Crystal & Symmetry & Method & Result \\
\hline
Ca6Ge2N & Fm-3m & r2SCAN & shortest Ca–N bond length 2.32 Å; shortest Ca–Ge bond length 3.41 Å \\
monoclinic Ba4Ga2O & P2_1/m & r²SCAN+rVV10 & shortest Ba–O bond length 2.44 Å; nearest-neighbour spacing d(Ga–Ga) 2.52 Å \\
tetragonal CrMnRuSi & I-4m2 & r2SCAN & shortest Cr–Si bond length 2.63 Å; shortest Mn–Ru bond length 2.63 Å \\
monoclinic NaMoO2 & P2/c & r²SCAN+U & shortest Mo–O bond length 2.16 Å; shortest Na–O bond length 2.37 Å \\